Computed values

When monoclinic Zn$_2$VO$_4$ in C2/m, No. 12 is calculated with r²SCAN+U, the electron effective mass m$_e$* at 8° from the (001) normal is 2.2 m_0, the electron effective mass along the b axis is 3.4 m_0 and the electron m* at 8° relative to the a axis is 14 m_0.

We ran r²SCAN+U on triclinic MgMnB$_2$O$_5$ in P$\bar{1}$, No. 2 and found that its average Mg Bader charge is 1.77 e, its average Mn Bader charge is 1.57 e, its average B Bader charge is 2.42 e and its average O Bader charge is -1.64 e.

We ran r²SCAN on cubic YHfAl$_4$ in F$\bar{4}$3m, No. 216 and found that its Y-4d N(E$_F$) per eV per Y atom is 0.42, its Hf-5d N(E$_F$) per eV per Hf atom is 0.72 and its Al-3p N(E$_F$) per eV per Al atom is 0.058.

We ran r²SCAN+rVV10 on triclinic C$_{14}$H$_{10}$N$_2$O$_9$Re$_2$ in P$\bar{1}$, No. 2 and found that its mean atoms-in-molecules (AIM) basin volume for N is 12.2 Å3, its mean atoms-in-molecules (AIM) basin volume for H is 6.3 Å3, its mean atoms-in-molecules (AIM) basin volume for Re is 15.2 Å3, its mean atoms-in-molecules (AIM) basin volume for C is 9.7 Å3 and its mean atoms-in-molecules (AIM) basin volume for O is 19.3 Å3.